{"formula": "TaAlN2O", "sg": "C2/m", "xc": "PW91", "calculated smallest valence-to-conduction band gap at the same k-point [eV]": 1.500}